Sc<sub>3</sub>ZnO (Pm-3m), neutral Sc-site vacancy, simulation box of 40 atoms by optPBE-vdW → DOS near E<sub>F</sub> (about ±0.4 eV) 0.617 states/eV per atom
(11-20)-oriented YScCS surface (P6<sub>3</sub>mc), 3.5 Å thick layer by PBEsol → specific surface energy 1.26 J/m2
BiSb<sub>3</sub>Te<sub>6</sub>, slab model of the (010) surface, thickness ≈ 8 Å, indices referred to the ordered cell, S substituted for the outermost Te by r2SCAN → electron affinity χ 4.33 eV
VPt3S2Se6, Bi substituting for S (next to 3 Pt) in a sheet, 1 in 6 by PBEsol → energy of substitution 0.89 eV